{"formula": "Pt5PbSi", "sg": "P4/mmm", "xc": "LDA+SOC", "density of states within about 0.4 eV of the Fermi level [states/eV per atom]": 0.238}